{"compound": "methylated a-SiO2 representing SiOCH, with surface densities of 2.8 nm⁻² for Si-CH3 and 1.4 nm⁻² for OH", "system": "reaction O-H* + Mo(NtBu)2(NMe2)2 → O-Mo(NtBu)2(NMe2)* + HNMe2 (Mo(NtBu)2(NMe2)2 = bis(tert-butylimido)bis(dimethylamido)molybdenum), 1.45 nm² supercell", "method": "r²SCAN+rVV10", "remark": "this method missed its lab check on barriers; one patch of a glass that a learned potential made; the slab may have a lower form", "activation barrier relative to the adsorbed state [eV]": 0.20, "ETS relative to the separated reactants [eV]": -0.87}
{"compound": "unpassivated Si(111)-2×2 surface with silicon adatoms", "system": "reaction PH3(g) → PH2* + H* (dissociative adsorption; PH2 goes to the Si rest atom and H to the Si adatom) at an adatom and the nearest rest atom (bare Si and bare Si), 1.54 nm² surface cell", "method": "RPBE//r²SCAN+rVV10", "remark": "r2SCAN+rVV10 missed its lab check on barriers; the path was followed in a higher electronic state; the surface has already gained unpaired spins", "Ea from the adsorbed state [eV]": 0.12}